When PbP₂O₆ (space group C2/m, no. 12) is calculated with MACE-MPA-0 (machine-learned potential) (remark: without LO-TO splitting), the highest phonon wavenumber at q = 0 (without LO–TO splitting) is 1190 cm⁻¹.
When Ga₃LiSc₂ (space group P3m1, no. 156) is calculated with HISS, the theoretical band-gap energy is 0.0 eV.
We ran DFT-r2SCAN on PdSrTe (space group I4₁md, no. 109) and found that its lattice constant a is 4.488 Å, its lattice parameter c is 16.25 Å, its crystallographic density Dx is 6.528 g/cm^3 and its average nearest-neighbor distance ⟨dNN⟩ is 2.906 Å.
We ran PBEsol+SOC on LiFeZr2O6 (space group R3) and found that its theoretical band-gap energy is 0.8 eV.
We ran TM on Ti2WIn (space group P4/mmm) and found that its average volume per atom is 17 Å³ per atom.
When InKSe (space group Cmcm, no. 63) is calculated with PET-MAD-S 1.6 (machine-learned potential), the compression modulus is 27 GPa.
When W3Nb (space group Pmm2) is calculated with DFT-r2SCAN, the electron-phonon coupling strength λ is 0.687 and the electron mean free path (EMFP) at room temperature is 3.528 nm.
When Cs₄SiGeS₆ (space group Cm, no. 8) is calculated with PET-MAD-S 1.6 (machine-learned potential), the polycrystalline shear wave velocity is 1.545 km/s and the Debye temperature ΘD from the average sound velocity is 158.1 K.
When LiFeI4 (space group I-4) is calculated with PBEsol+SOC, the net magnetization is 0.0 μB/atom.
When VSn2S2Se4 (space group P3m1) (on the lattice of TaSn2S2Se4) is calculated with r²SCAN+rVV10, the net magnetization is 0.1 μB/atom.
We ran DFT-PBEsol on Li₃Ni (space group P4/mmm, no. 123) and found that its N(E) within ~0.2 eV of EF is 0.622 states/eV per atom, its ⟨vF⟩ is 4.584 10⁵ m/s, its shear modulus (VRH average) is 11.70 GPa, its isotropic Young's modulus in the Voigt–Reuss–Hill (VRH) scheme is 31.14 GPa, its C11 is 63.20 GPa and its C12 is 9.08 GPa.
When WCo₂Si₆ (space group C222, no. 21) is calculated with DFT-PBEsol, the formation energy is -0.2 eV per atom.
When Rb2TeO2F4 (space group I4/m) (-2.4% uniaxial strain along [001], other dimensions held) is calculated with DFT-PBEsol, the static dielectric constant is 5.
When Ba3Be2As4 (space group C2/m) is calculated with DFT-PBEsol, the formation energy is -0.8 eV per atom.
When In2AlGaB2N6 (space group P1) (at 4.5 GPa) is calculated with HISS+SOC, the theoretical band-gap energy is 3.7 eV.
When NaLiSrSe2 (space group P3m1) is calculated with r²SCAN+rVV10, the E_mix (ref. Li₂SrSe₂ and Na₂SrSe₂, both P-3m1) is 28.43 meV/atom.
We ran PET-OMAD-S (machine-learned potential) on InB₄Sb₅ (space group Imm2, no. 44) and found that its compression modulus is 84 GPa.
We ran DFT-PBEsol on Pb₃HgSe₃Te (space group R3m, no. 160) (at 8 GPa) and found that its average volume per atom is 23 Å³ per atom.
We ran DFT-HSE06 on GaNiHf (space group I4mm, no. 107) and found that its lowest ω_opt(Γ) (< 0 if imaginary) is 119.4 cm⁻¹.
We ran DFT-PBEsol on ordered Cd₀.₇₅Zn₀.₂₅Se (space group R3m, no. 160) and found that its average volume per atom is 27 Å³ per atom.
When Ca₄N₂BrI (space group R-3m, no. 166) is calculated with DFT-PBEsol, the lowest ω_opt(Γ) (< 0 if imaginary) is 57.56 cm⁻¹, the ε∞ (isotropic average) is 5.463, the orientationally averaged refractive index in the long-wavelength limit is 2.337 and the linear birefringence (e-ray index minus o-ray index) is -0.025.
We ran HSEsol on AlPtTiLi (space group F-43m, no. 216) (constrained to the LiTiPtIn lattice) and found that its theoretical band-gap energy is 1.5 eV.
When CrAgO₂ (space group Cmcm, no. 63) is calculated with DFT-HSE06, the ω_max(Γ) of the simulation cell is 691.3 cm⁻¹ and the maximum local spin moment is 2.614 μB.
When ZnBeSi₂As₄ (space group I-4, no. 82) is calculated with optB88-vdW, the average volume per atom is 21 Å³ per atom.
When AuAgIn4 (space group P2/m) (on the lattice of AuAgSn4) is calculated with optPBE-vdW, the theoretical band-gap energy is 0.0 eV.
When Al₇Zr₄B (space group P-6m2, no. 187) is calculated with r²SCAN+D3(BJ)-ATM (remark: doubtful: the cell and its end members may not have kept one structure), the E_mix (ref. ZrB₂ and ZrAl₂, both P6/mmm) is 158.1 meV/atom.
We ran DFT-PBEsol on MoWZrN₂ (space group Cc, no. 9) and found that its ρ(300 K) is 54 μΩ-cm.
When Sn₂HfS₆ (space group R-3, no. 148) is calculated with optB88-vdW (remark: without LO-TO splitting), the highest phonon wavenumber at q = 0 (without LO–TO splitting) is 317 cm⁻¹.
When Al₃CoTa₂ (space group R-3m, no. 166) (at 10 GPa) is calculated with DFT-HSE06, the average volume per atom is 14 Å³ per atom.
We ran DFT (LDA) on hexagonal ZrO (-0.8% uniaxial deformation along [1-100]) and found that its N(E) within ~0.2 eV of EF is 0.051 states/eV per atom.
We ran DFT (LDA) on RuCa₂H₆ (space group Fm-3m, no. 225) and found that its ε∞ (isotropic average) is 5.001, its orientationally averaged refractive index in the long-wavelength limit is 2.236 and its linear birefringence (e-ray index minus o-ray index) is 0.000.
We ran optB88-vdW on PbGe₇ (space group Pmm2, no. 25) and found that its N(E) within ~0.2 eV of EF is 0.075 states/eV per atom.